DFT results

tetragonal (P4mm) KNbO3(001) sandwiched between VO2-terminated SrVO3(001) electrodes under short-circuit conditions (17 cation planes thick, ending in KO, cubic perovskite SrVO3 strained to fit the film, abrupt single-domain model, at the interface that the polarization points toward) was studied in r2SCAN+rVV10 (remark: not checked against measurements), where its areal number density of film O to electrode V contacts equals 6.3 per nm², its minimum d(O–V) across the interface (film O, electrode V) equals 1.95 Å, its average O–V contact length (O in the film, V in the electrode) equals 1.95 Å, its areal number density of film K to electrode O contacts equals 25.4 per nm², its minimum d(K–O) across the interface (film K, electrode O) equals 2.76 Å and its mean contact distance between the film's potassium and the electrode's oxygen atoms equals 2.76 Å.